{"compound": "reactant complex of the gas-phase protolysis Ti(N(CH3)2)2Cl2 + N2H4 → Ti(N(CH3)2)2(NH2NH)Cl + HCl", "system": "singlet", "method": "r²SCAN-D4//ωB97X-D3(BJ)", "remark": "not checked against measurements", "H − H(separated reactants) at 298 K [kJ/mol]": -61.1}